Calculated properties

formula	symmetry	system	method	remark	result
Zr4C2SbS	P-6m2	substitutional Sc impurity at the Zr site (Sc_Zr) (site 1 of 2), on 1 of 16 sublattice sites	r²SCAN+rVV10+SOC	-	density of states within about 0.4 eV of the Fermi energy 0.373 states/eV per atom
MgMoN2	P63/mmc	La substituting for Mo, 1 in 8	DFT-LDA	doubtful: it includes the strain energy of another functional's geometry	substitutional energy 6.0 eV
Zr4NiAg	P4/mcc	(101) surface, 4.1 Å film	r²SCAN	-	vacuum work function 3.6 eV
Y2Mo2O7 pyrochlore	-	substitutional Bi impurity at the Mo site (Bi_Mo), on 1 of 8 sublattice sites	HISS	-	total spin moment per cell 13 μ_B; largest single-site spin moment (m_max) 1.414 μ_B
LiUN2	I4_1/amd	substitutional O impurity at the N site (O_N), on 1 of 16 sublattice sites	GGA-PBEsol	-	lattice parameter along the a axis 4.330 angstrom; lattice constant c 11.02 angstrom; ⟨d_NN⟩ (dopant site, 5-fold coordination) 2.257 angstrom; change in cell volume per atom 0.360 %
RuSn2	I4/mcm	-	HSEsol+SOC	-	density of states within about 0.4 eV of the Fermi energy 0.459 states/eV per atom
PtPdTeSe3	Pc	(010) face, 6.0 Å thick	HSE	doubtful: it includes the strain energy of another functional's geometry	E_surf 0.6 J m-2
Al7P5As2	R3m	neutral Al interstitial (Al_i), 56-atom host supercell	MS0	doubtful: the moment doesn't fit the electron count, so bands are partly filled on this k-mesh	total spin moment per cell 0.814 μ_B; largest single-site spin moment (m_max) 0.040 μ_B
Li2Ta3N5	C2/m	-	r²SCAN+D3(BJ)	-	heat of formation -1.4 eV/atom
Sc3N2	P-3m1	neutral H at an interstitial site (H_i), Sc-rich limit, 35-atom supercell	GGA-PBEsol	-	defect formation enthalpy ΔH_f -0.9 eV
ScPd3Au3	R-3	(0001) face, 9.3 Å thick	r²SCAN	-	vacuum work function 4.8 eV
VWAs8	C2	-	DFT-LDA	doubtful: it includes the strain energy of another functional's geometry	energy relative to the composition-weighted average of WAs4 and VAs4 in their C2/c forms -5.515 meV/atom
lanthanum dititanate (La2Ti2O7)	-	(110)-oriented film, thickness ≈ 12 Å, indices referred to the ordered cell, Se substituted for the outermost O	r²SCAN	-	ionization energy 6.5 eV
Ga4AlP3As2	R3m	-	r²SCAN	doubtful	conduction-band effective mass 0.20 m_0
Cs2CaCdI6	-	(10-10)-oriented film, ≈7-Å-thick layer	TASK	-	E_vac − E_CBM 1.9 eV
MnP-type PdSi	Pnma	Ti substituting for Pd, 1 in 16	HSE	doubtful: it includes the strain energy of another functional's geometry	substitutional energy 0.7 eV
Ga6PAs5	C2	-	PBE0-1/3	-	calculated energy gap 2.8 eV
Sr2PdAg	Fm-3m	(110) face, 13.2 Å thick	PET-MAD-S 1.6 (machine-learned potential)	-	E_surf 0.6 J m-2
Nb5IrRh4	P4/mmm	-	GGA-PBEsol	without LO-TO splitting	highest Γ-point phonon frequency 226 cm-1
CoCu8	I4/mmm	(001) face, 3.6 Å thick	r²SCAN	-	E_surf 1.8 J m-2
AgHgSI	P2_12_12_1	(010) face, 11.3 Å thick	r²SCAN	-	E_vac − E_CBM 4.0 eV
Mg5NiO6	C2/m	neutral Mg vacancy (site 1 of 3), 36-atom cell, from the pure elements	HSE	doubtful: it includes the strain energy of another functional's geometry	defect formation enthalpy ΔH_f 7.9 eV
KLi2F3	I4/mmm	neutral F monovacancy (V_F) (4-fold site), 54-atom host supercell	WC	-	total spin moment per cell 1 μ_B; largest single-site spin moment (m_max) 0.136 μ_B
Y3Cu2Zn4	C2/m	(110) face, 7.9 Å thick	r²SCAN	-	⟨d_NN⟩ 2.609 angstrom; vertical distance between the film's topmost and bottommost nuclei 6.016 angstrom; minimum interatomic distance 2.440 angstrom